Computed values

* TiAuAl (space group #107): PET-OMAD-S (machine-learned potential) incompressibility 129 GPa
* Cs₂HfF₆ (space group #225): PET-MAD-S 1.6 (machine-learned potential) incompressibility 18 GPa
* SnGeSc₂S₅ (space group #160): r2SCAN+rVV10 incompressibility 29 GPa
* Mg₂InGa₃O₈ (space group #166): DFT (PBEsol) incompressibility 163 GPa
* AlPO₄ (space group #82): DFT (PBEsol) incompressibility 19 GPa; vs observed: AlPO4 (berlinite, P3121): bulk modulus = 29.3 GPa (single crystal, 298 K, adiabatic)
* TiIr₂Ga (space group #123): DFT (PBEsol) incompressibility 247 GPa
* Hg₅SeTe₄ (space group #119): DFT (PBEsol) incompressibility 44 GPa
* ScAl₂Si (space group #139): HSE06 hybrid DFT incompressibility 96 GPa
* Cu₂Ga₂SSe₃ (space group #5): SevenNet-0 (machine-learned potential) incompressibility 61 GPa
* ZnSbInS₄ (space group #74): PET-MAD-S 1.6+D3(BJ) (machine-learned potential) incompressibility 71 GPa
* YScSe₂O₆F₂ (space group #6): SevenNet-0 (machine-learned potential) (remark: doubtful: the cell is unstable against strain in DFT) incompressibility 63 GPa
* BaSrCa2Ni4Si4 (space group I4mm): PET-OMat-S (machine-learned potential) incompressibility 35 GPa
* PtIr2Cu3 (space group P-6m2): MACE-MPA-0 (machine-learned potential) incompressibility 217 GPa
* KRb3Br3ClF4 (space group Amm2): DFT (PBEsol) incompressibility 21 GPa
* BiTeF (space group #186): DFT (PBEsol) incompressibility 28 GPa
* PbLa₂SnO₆ (space group #146): MACE-MPA-0+D3(BJ) (machine-learned potential) incompressibility 105 GPa